Calculated properties

* Sr2CuPdO4 [P2_1/m]: r2SCAN+rVV10 density 5.86 g/cm³, energy above competing phases 65 meV/atom, cohesive energy 4.89 eV/atom
* DyNi4B4 [P42/n]: GGA-PBE density 7.70 g/cm³, energy above competing phases 64 meV/atom, states at Fermi level 0.46 per eV per atom
* HfTiNi6 [P4/mmm]: r²SCAN density 10.00 g/cm³, energy above competing phases 32 meV/atom, cohesive energy 5.32 eV/atom, states at Fermi level 0.19 per eV per atom
* potassium vanadium trifluoride [Cmc2_1]: r2SCAN+U density 3.33 g/cm³
* NaLi2Au4 [I4/mmm]: r²SCAN density 10.91 g/cm³, energy above competing phases 91 meV/atom, cohesive energy 2.94 eV/atom, states at Fermi level 0.24 per eV per atom
* LiMn4As3 [I-4m2]: r²SCAN density 4.59 g/cm³, cohesive energy 3.38 eV/atom
* Li5Mn4O10 [P1]: r²SCAN density 4.14 g/cm³, energy above competing phases 21 meV/atom, cohesive energy 4.79 eV/atom
* PdVS2 [P63/mmc]: r²SCAN density 5.78 g/cm³, energy above competing phases 77 meV/atom, cohesive energy 4.50 eV/atom, states at Fermi level 0.51 per eV per atom
* CaMnAs2 [Imm2]: r²SCAN density 4.78 g/cm³, energy above competing phases 5 meV/atom, cohesive energy 3.66 eV/atom, states at Fermi level 0.05 per eV per atom
* AlCrO3 [P2_1/m]: r2SCAN+U density 3.97 g/cm³
* RbK4Cl5 [C2/m]: r2SCAN+rVV10 density 2.23 g/cm³, energy above competing phases 4 meV/atom, cohesive energy 3.39 eV/atom
* strontium carbonate [P2_13]: r²SCAN density 3.41 g/cm³, energy above competing phases 88 meV/atom, cohesive energy 5.96 eV/atom; vs experiment: SrCO3 (strontianite, Pnma): density = 3.76 g/cm³ (specific gravity, pure)
* Cs2CdPdCl6 [Fm-3m]: r²SCAN density 4.20 g/cm³, cohesive energy 2.98 eV/atom
* Li3Mn2Sn2S8 [P2]: r²SCAN density 3.01 g/cm³, energy above competing phases 79 meV/atom, cohesive energy 3.67 eV/atom
* RbAgTiTe3 [P2_1/m]: r2SCAN+rVV10 density 5.72 g/cm³, cohesive energy 3.54 eV/atom
* KSrCoH6 [F-43m]: GGA-PBE density 2.60 g/cm³, cohesive energy 2.52 eV/atom